r2SCAN+U run on Bi2CoMnO6 (P21/c) finished: bulk elastic modulus = 109 GPa
TASK run on ZnBe₃Te₄ (P4̄3m) finished: computed bandgap energy = 2.83 eV